tetragonal Pt-Pd-Zn compound Pt9Pd2Zn [P4/mmm, No. 123], V_Zn^0 center, 48-atom supercell, elemental reference states / DFT-HSE06 (remark: doubtful: it includes the strain energy of another functional's geometry) / ΔEf 2.60 eV
tetragonal Mg-Sc compound Mg7Sc [I4/mmm, No. 139], Sc_Mg^0 center (next to 10 Mg and 2 Sc), 72-atom supercell, Mg-rich conditions / DFT-r2SCAN / ΔEf 0.38 eV